First-principles data

| compound | symmetry | case | method | remark | magnetic moment per atom [μ_B/atom] |
|---|---|---|---|---|---|
| Zr2ScIr6Co3 | C2/m | - | PBEsol | - | 0.1 |
| FeCo5 | P-3m1 | (10-10) slab, 6.8 Å thick film | r²SCAN | doubtful: the cells may differ in a second way, such as a distortion that only some of them made, so their differences needn't come from the stated change | 1.9 |
| TaTi2O6 | P-31m | - | PBEsol+SOC | - | 0.1 |
| GdSeO3Cl | Pnma | (010) surface, 3.5 Å film | HISS | - | 1.2 |